1. Ge-Si bond breaking by HF(aq) in SiGe modeled as a GeHF2-SiH3 cluster, direct mechanism with no adduct intermediate, 3 additional explicit waters, etchant concentration 1 mol/L: ωB97M-V/C-PCM//B3LYP-D4 (remark: this method missed its lab check; ωB97M-V's barriers for Ge and SiGe are far above those from measured etch rates) Δ‡G at 25 °C (greatest increase from the reactants or any preceding local minimum) 191.6 kJ/mol, log10 k (Eyring, per bond, k in s⁻¹, 25 °C, 1 M etchant) -20.8
2. ethylenediamine-assisted hydrolysis of the Si–N bond in the silicon nitride cluster model Si(NH2)3-N(SiH3)2 in aqueous solution, with 3 extra explicit water molecules and 1 M etchant, via an associative route: ωB97M-V/C-PCM//B3LYP-D4 (remark: this method missed its lab check; probably overstates the barrier, as another protonated group would leave first; ωB97M-V's Si-N barriers are far below those from measured etch rates) Gibbs free energy barrier at 25 °C (largest rise from the reactants or any preceding minimum, including off-path minima) 84.2 kJ/mol, log10 k (Eyring, per bond, k in s⁻¹, 25 °C, 1 M etchant) -2.0
3. Ti-O bond breaking by NH3(aq) in TiO2 modeled as a Ti(OH)3-OTi(OH)3 cluster, 3 additional explicit water molecules, 1 M etchant, pathway in which the metal first binds the incoming group: ωB97M-V/C-PCM//B3LYP-D4 (remark: this method missed its lab check; the metal has fewer neighbors than in many solids, so may react far more easily than its film; the metal may hold too few waters; ωB97M-V's barriers on metals are below measured ones; forms with a further bridge, which can be much lower, were left out) Δ‡G at 25 °C (greatest increase from the reactants or any preceding local minimum) 57.0 kJ/mol, log10 k (Eyring, per bond, k in s⁻¹, 25 °C, 1 M etchant) 2.8
4. W–O bond cleavage in WO2(OH)-OWO2OH (a cluster model of WO3) by OH⁻ in aqueous solution, 1 M etchant, +4 explicit H2O, hydrolytic cleavage: ωB97M-V/SMD//B3LYP-D4 (remark: this method missed its lab check; the metal has fewer neighbors than in many solids, so may react far more easily than its film; the metal may hold too few waters; ωB97M-V's barriers on metals are below measured ones; forms with a further bridge, which can be much lower, were left out) Δ‡G at 25 °C (greatest increase from the reactants or any preceding local minimum) 55.0 kJ/mol, log10 k (Eyring, per bond, k in s⁻¹, 25 °C, 1 M etchant) 3.2